DFT results

B2 Cu1 F8 (No. 12) | r2SCAN+rVV10 | ρ 3.19 g cm⁻³
Cu12Au3Zn (P4/mmm) | DFT (r2SCAN) | nearest-neighbour Cu–Cu distance 2.55 Å | Cu–Zn nearest-neighbor distance 2.55 Å | Cu–Au nearest-neighbor distance 2.62 Å
SrNi3B (Imma) | DFT (r2SCAN) | Ni 3d electron count per atom (filled states) 8.9 | band center ε_3d − E_F of occupied Ni states -1.78 eV | B 2p electron count per atom (filled states) 2.8 | band center ε_2p − E_F of occupied B states -3.85 eV
Cd3 In2 S3 Se3 (No. 146) | r2SCAN+rVV10 | main component V_zz of the EFG tensor at Cd -8.12 ×10²¹ V/m² | η of the EFG at Cd 0.34 | main component V_zz of the EFG tensor at S -9.33 ×10²¹ V/m² | η of the EFG at S 0.66 | magnitude of the S quadrupole coupling constant 15.7 MHz | highest S NQR frequency 8.37 MHz